Task: estimate the r2SCAN ΔSCF on r2SCAN+rVV10 geometries result for a surface Ir atom (bonded to 9 Ir, and to O of the adsorbate; 1.2 Å below the adsorbate-free surface's top heavy atom) beside intact adsorbed MoOCl4 on Ir(111) slab with a p(2×2) array of O adatoms in threefold fcc positions (¼ monolayer) (surface coverage 0.98 nm⁻²) (remark: its lab check passed, but had no case like this; at best metastable, as a reacted form is lower).
Answer: Ir 4f7/2 core-level binding energy (CLBE, Fermi-level reference, aligned to one measured peak) 60.45 eV, Ir 4f7/2 binding energy shift relative to the substrate peak -0.36 eV, Ir 4f7/2 XPS shift due to initial-state effects, measured from the substrate's own peak -0.37 eV and final-state (screening) contribution to the Ir 4f7/2 binding energy shift from the substrate line 0.01 eV